When tetragonal Ba₂NbSnO₆ [P4/mmm, tetragonal] (at 15 GPa) is calculated with GGA-PBEsol, the volume is 13 Å3/atom.
When rhombohedral indium(III) fluoride [R3̄c, rhombohedral] is calculated with optB88-vdW, the B0 is 54 GPa.
When unstrained BeO (P63mc) is measured, the band gap is 10.5 eV (300 K, average over anisotropy). We ran GGA-PBE on wurtzite beryllia [P6₃mc, hexagonal] (+1.5% uniaxial strain along [0001]) and found that its computed band gap is 7.5 eV.
We ran rigid-ion Morse (force field) on zinc-blende ZnO (+3% biaxial strain in the (111) plane) and found that its lowest optical-branch frequency at the BZ center (negative for an imaginary mode) is 425.3 cm^-1.
When Pt7FeNi8 [Fmmm] is calculated with GGA-PBE, the volume is 13 Å3/atom.
When LaScTa2O8 [Cm] (+1.5% biaxial strain in the (001) plane) is calculated with GGA-PBEsol, the volume is 14 Å3/atom.
When orthorhombic ZnPtO₃ [Cmcm, orthorhombic] is calculated with r2SCAN meta-GGA, the largest Zn–ligand distance in the first coordination shell is 2.033 angstrom.
When orthorhombic SbTaCl₈ [Cmmm, orthorhombic] (at 0.5 GPa) is calculated with optB88-vdW, the conduction-band effective mass is 0.56 m_e.
When rhombohedral MnBO₃ [R3̄, rhombohedral] is calculated with LAK, the maximum local spin moment is 4.407 Bohr magnetons.
When trigonal TiSn₂S₄Se₂ [P3̄m1, trigonal] (+1.6% biaxial strain in the (0001) plane, other dimensions held) is calculated with PET-MAD-S 1.6+D3(BJ) (machine-learned potential), the E_strain is 5.662 meV/atom and the direction-averaged in-plane stress σip (positive for tension) is 2.404 GPa.
When a sheet of HfZrSe4 (+1% biaxial strain in its plane) is calculated with GGA-PBEsol, the VBM depth below vacuum is 5.6 eV.
When cubic BiSi₃ [Im3̄m, cubic] (+2% biaxial strain in the (001) plane) is calculated with GGA-PBEsol, the volume is 21 Å3/atom.
We ran SevenNet-l3i5 (machine-learned potential) on rhombohedral SiGe [R3̄m, rhombohedral] (+1% biaxial strain in the (0001) plane) and found that its lowest optical-branch frequency at the BZ center (negative for an imaginary mode) is 105.8 cm^-1.
We ran GFN1-xTB (tight binding) on InB3N4 [P-43m] and found that its computed band gap is 3.8 eV.
When hexagonal In₂GaAlO₆ [P6̄m2, hexagonal] (-1.5% biaxial strain in the (0001) plane) is calculated with GGA-PBE, the volume is 11 Å3/atom.
When tetragonal Ir₂Pd [I4/mmm, tetragonal] (+1.6% biaxial strain in the (001) plane) is calculated with PET-OMat-S (machine-learned potential), the lowest optical-branch frequency at the BZ center (negative for an imaginary mode) is 119.6 cm^-1.